{"compound": "orthorhombic Au2Zn3(100) slab", "space_group": "No. 43", "system": "film thickness 4.6 Å", "method": "r2SCAN+D4", "surface formation energy [J/m^2]": 0.9}